According to r2SCAN+rVV10, the reaction O-H* + Ti(NEt2)4 → O-Ti(NEt2)3* + HNEt2 (first ligand exchange) on OH-terminated anatase TiO2(001) with 4.7 terminal OH groups per nm² (A = 1.28 nm² per surface cell) has a Ti-O bond length of the newly formed bond in the product of 1.96 Å.